DFT results

Formula, Symmetry, Method, Result
TiCoBi, "F-43m, cubic", PBEsol, volume 18 Å³/atom
Ag2ZrTeO6, C2/m, r²SCAN+rVV10, energy of formation -1.7 eV/atom
CdGa4As4S, R3m, AMSET (on r²SCAN's bands), mobility of electrons in the cell 3216.1 cm²/(V s); mobility of holes in the cell 329.6 cm²/(V s)
Ba2HfO4, "I4/mmm, tetragonal", r²SCAN, volume 17 Å³/atom